{"compound": "tetragonal CoHgC4N4Se4", "space_group": "I-4, tetragonal", "system": "B at the C position (BC), with 12.5% boron", "method": "r2SCAN+rVV10", "remark": "doubtful: the cell isn't fully relaxed", "total magnetic moment per cell [μ_B]": 7, "max. atomic spin moment ms [μ_B]": 2.617}
{"compound": "2H-WS2", "space_group": "P63/mmc", "system": "La substituting for W, 1 in 8", "method": "rev-vdW-DF2", "remark": "doubtful: the moment doesn't fit the electron count, so bands are partly filled on this k-mesh", "total magnetic moment per cell [μ_B]": 1.824, "max. atomic spin moment ms [μ_B]": 0.255}
{"compound": "trigonal Ga3In3S2Se4", "space_group": "P3m1, trigonal", "system": "Cl at the Se position (ClSe) (site 1 of 4), 1 of 12 replaced", "method": "r2SCAN+D3(BJ)", "remark": "doubtful", "total magnetic moment per cell [μ_B]": 0.365, "max. atomic spin moment ms [μ_B]": 0.027}
{"compound": "Bi4Si3O12", "space_group": "I-43d", "system": "Pt substituting for Bi, 1 in 8", "method": "r2SCAN", "total magnetic moment per cell [μ_B]": 1, "max. atomic spin moment ms [μ_B]": 0.517}
{"compound": "hexagonal CuBaSb", "space_group": "P63/mmc, hexagonal", "system": "Sn at the Sb position (SnSb), 1 of 8 replaced", "method": "HSE06", "remark": "doubtful", "total magnetic moment per cell [μ_B]": 0.000, "max. atomic spin moment ms [μ_B]": 0.000}
{"compound": "L12 Ni3Fe", "space_group": "Pm-3m", "system": "Ta substituting for Ni, 1 in 24", "method": "PBEsol+SOC", "remark": "doubtful", "total magnetic moment per cell [μ_B]": 34.97}
{"compound": "rhombohedral ordered Mg0.4Zn0.6S0.2Se0.8", "space_group": "R3m, rhombohedral", "system": "Bi at the Mg position (BiMg) (site 2 of 2), 1 of 8 replaced", "method": "PBEsol", "remark": "doubtful: the moment doesn't fit the electron count, so bands are partly filled on this k-mesh", "total magnetic moment per cell [μ_B]": 0.779, "max. atomic spin moment ms [μ_B]": 0.195}
{"compound": "BaCdSbF", "space_group": "P4/nmm", "system": "Si substituting for Sb, 12.5% Si", "method": "PBEsol", "remark": "doubtful", "total magnetic moment per cell [μ_B]": 0.293, "max. atomic spin moment ms [μ_B]": 0.037}